Calculations on tetragonal Hf₂GeH in No. 140 with DFT-r2SCAN yield a calculated band gap of 0.00 eV.

With DFT-HSE06, we obtain for orthorhombic Ba₂TiO₄ in No. 40 a calculated band gap of 5.18 eV.